{"formula": "monoclinic HfO2(010) between TiN(001) electrodes with 3.7 more O per nm²", "case": "La on Ti's site (0.5 Å outside the electrode's outer plane; nearest its centre are La at 0.0 Å, O at 2.2 Å and N at 2.3 Å) in a stack", "xc": "PBEsol on r²SCAN geometries", "remark": "atoms' shifts narrowly missed their lab check; one small model of the interface", "initial-state Ti 2p binding-energy shift caused by the defect (one atom 3.0 Å from the defect's centre) [eV]": 0.11, "initial-state Ti 2p binding-energy shift caused by the defect (one atom 3.1 Å from the defect's centre) [eV]": -0.03, "initial-state Ti 2p binding-energy shift caused by the defect (one atom 3.2 Å from the defect's centre) [eV]": -0.17, "initial-state Hf 4f binding-energy shift caused by the defect (one atom 3.2 Å from the defect's centre) [eV]": -0.40, "initial-state Ti 2p binding-energy shift caused by the defect (one atom 3.3 Å from the defect's centre) [eV]": -0.02, "initial-state Ti 2p binding-energy shift caused by the defect (mean over 3 atoms 3.4 Å from the defect's centre) [eV]": 0.12}
{"formula": "(010)-oriented monoclinic ZrO2 between two (001)-oriented TiN electrodes with O added at an areal density of 5.5 nm⁻²", "case": "Cl on O's site (2.1 Å into the monoclinic ZrO2(010) from the electrode's outer plane; nearest its centre are Cl at 0.0 Å, Ti at 2.4 Å and Zr at 2.5 Å) in a stack", "xc": "PBEsol on r²SCAN geometries", "remark": "atoms' shifts narrowly missed their lab check; one small model of the interface", "initial-state Ti 2p binding-energy shift caused by the defect (one atom 2.4 Å from the defect's centre) [eV]": -0.46, "initial-state Zr 3d binding-energy shift caused by the defect (one atom 2.5 Å from the defect's centre) [eV]": -0.09, "initial-state O 1s binding-energy shift caused by the defect (one atom 2.5 Å from the defect's centre) [eV]": -0.24, "initial-state Zr 3d binding-energy shift caused by the defect (one atom 2.7 Å from the defect's centre) [eV]": -0.06, "initial-state O 1s binding-energy shift caused by the defect (one atom 2.7 Å from the defect's centre) [eV]": -0.01, "initial-state O 1s binding-energy shift caused by the defect (one atom 2.8 Å from the defect's centre) [eV]": -0.20}